First-principles data

Q: What does mTASK give for LaHfNbO6 in P312 (remark: doubtful: the run may have ended in a false, metastable or unconverged electronic or spin state)?
A: The hole mass (harmonic mean over directions) is 0.930 m_e.